DFT results

At the HSE level, Ir replacing Ge (IrGe) in tetragonal germanium(IV) oxide (charge +1, spin 1, about D2h symmetry, nucleus: Ge with 6 O at 1.85 to 1.92 Å, 2.94 Å from the atom with the most spin, mean of 2 alike) (remark: the isotropic part lacks core polarization) shows a principal HFCC A(⁷³Ge), smallest in magnitude of 3.24 MHz, a principal HFCC A(⁷³Ge), intermediate in magnitude of 3.31 MHz and a largest-magnitude principal value of the ⁷³Ge hyperfine tensor of 3.44 MHz.
At the HSE level, the vacancy–Ge complex (VAl–GeAl) in 2H-aluminium nitride (charge 0, spin 1, about C1 symmetry, nucleus: Ge with 4 N at 1.79 to 1.90 Å, part of the defect, 3.75 Å from the atom with the most spin) (remark: the isotropic part lacks core polarization) shows a principal HFCC A(⁷³Ge), smallest in magnitude of 0.28 MHz, a principal HFCC A(⁷³Ge), intermediate in magnitude of 0.32 MHz and a largest-magnitude principal value of the ⁷³Ge hyperfine tensor of 0.38 MHz.
According to HSE, the vacancy–S complex (VGe–SGe) in germanium-I (at the measured lattice, charge +1, spin 1/2, about Cs symmetry, nucleus: Ge with 4 Ge at 2.44 to 2.48 Å, 2.48 Å from the atom with the most spin, mean of 2 alike) (remark: probably depends on the cell's size; sensitive to the k-mesh; rough, as it's sensitive to the k-mesh; the isotropic part lacks core polarization) has a principal HFCC A(⁷³Ge), smallest in magnitude of -3.48 MHz, a principal HFCC A(⁷³Ge), intermediate in magnitude of -4.30 MHz and a largest-magnitude principal value of the ⁷³Ge hyperfine tensor of -11.3 MHz.